r2SCAN+rVV10 gives the Tl6HgTcP8O16F16 (111) surface (C2/m, #12) (remark: perhaps lowered by a distortion) a surface energy γ of 0.24 J/m².

r²SCAN gives MgAlBO4 (I-4, #82) a net spin moment of 0.00 μB per atom.